Calculated properties

dehydrated amorphous SiO2 with strained, exposed Si sites and 1.4 free OH/nm², C atom (bonded to 2 H and 2 C) of intact adsorbed (3-aminopropyl)triethoxysilane, adsorbed at a surface density of 0.69 × 10¹⁴ per cm²
functional: PBEsol ΔSCF on r²SCAN+rVV10 geometries
remark: its lab check passed, but had no case like this; one small patch, and a learned potential made the glass; the surface is metastable, as it has a lower form
C 1s core ionization energy (relative to the vacuum level of the surface with no adsorbate, calibrated using one experimental peak): 291.02 eV

hydroxylated monoclinic ZrO2(-111), with 4.5 bridging OH per nm², C atom (bonded to H, N and 2 C; C-N 1.48 Å, C-C 1.53 to 1.54 Å) of intact adsorbed SiH3(NiPr2), coverage 0.75 per nm²
functional: PBEsol ΔSCF on r²SCAN+rVV10 geometries
remark: its lab check passed, but had no case like this; a bond of the surface opens
C 1s core ionization energy (relative to the vacuum level of the surface with no adsorbate, calibrated using one experimental peak): 289.98 eV

fluorinated monoclinic HfO2(-111) surface (18.3 F/nm²), C atom (bonded to H, 2 C and Co; one of 5 alike) of intact adsorbed CoCp(CO)2, adsorbed at a surface density of 0.76 × 10¹⁴ per cm²
functional: PBEsol ΔSCF on r²SCAN+rVV10 geometries
remark: its lab check passed, but had no case like this; the surface is metastable, as it has a lower form; a bond of the surface opens
C 1s core ionization energy (relative to the vacuum level of the surface with no adsorbate, calibrated using one experimental peak): 291.02 eV

hydroxylated ZnO(10-10) surface of wurtzite with 3.0 terminal OH, 3.0 bridging OH and 3.0 H2O molecules per nm², C atom (in C3H9Si; bonded to 3 H and Si; one of 3 alike) of reacted SiMe3Cl (split into C3H10OSi (with OH from the slab, with no bond to the surface) and Cl (on Zn)), adsorbed at a surface density of 0.75 × 10¹⁴ per cm²
functional: HSE06 ΔSCF on r²SCAN+rVV10 geometries
remark: its lab check passed, but had no case like this; other products may be lower
C 1s core ionization energy (relative to the vacuum level of the surface with no adsorbate, calibrated using one experimental peak): 288.96 eV

hydroxylated α-Al2O3(0001), with 5.1 terminal OH and 5.1 bridging OH per nm², C atom (bonded to H and 2 C; one of 3 alike) of intact adsorbed pyridine, coverage 0.73 per nm²
functional: HSE06 ΔSCF on r²SCAN+rVV10 geometries
remark: a bond of the surface opens
C 1s core ionization energy (relative to the vacuum level of the surface with no adsorbate, calibrated using one experimental peak): 291.49 eV